Simulation summary

Q: What does rev-vdW-DF2 give for Ge4SSeTe2 in Pm (under biaxial strain of -0.8% in the (001) plane)?
A: The average volume per atom is 25 Å3/atom.

Task: estimate the SevenNet-l3i5 (machine-learned potential) result for MnNi2 in I4/mmm (remark: not the ground state).
Answer: average volume per atom 11 Å3/atom

Q: What does DFT (LDA) give for MnBiTe3 in C2/m?
A: The average volume per atom is 29 Å3/atom.

Task: estimate the SevenNet-l3i5 (machine-learned potential) result for CuSnAlAs2 in Pmmm.
Answer: average volume per atom 24 Å3/atom

Task: estimate the MACE-MPA-0+D3(BJ) (machine-learned potential) result for SrMg2N2 in P-3m1 (under biaxial strain of -1.2% in the (0001) plane).
Answer: average volume per atom 14 Å3/atom

Q: What does LAK give for K2TaNbO6 in P4/mmm?
A: The average volume per atom is 13 Å3/atom.

Task: estimate the DFT (LDA) result for ScAlN2 in P4/mmm.
Answer: average volume per atom 10 Å3/atom

Task: estimate the DFT-r2SCAN result for ScAl3O6 in R3.
Answer: average volume per atom 9 Å3/atom

Q: What does revPBE+D3(BJ) give for SnGeSSe3 in P3m1 (+1% [1-100] uniaxial strain) (remark: doubtful: it relaxed to a cell whose proportions differ from the given one's by over 8%)?
A: The average volume per atom is 23 Å3/atom.

Task: estimate the Stillinger-Weber (force field) result for Hg4S2SeTe in P3m1 (P3m1 order with 20% unlike pairs).
Answer: average volume per atom 28 Å3/atom

Q: What does DFT-PBE give for TaAs in F-43m?
A: The average volume per atom is 24 Å3/atom.

Q: What does PET-OMat-S (machine-learned potential) give for WMo in Amm2 (-1.5% [010] uniaxial strain)?
A: The average volume per atom is 16 Å3/atom.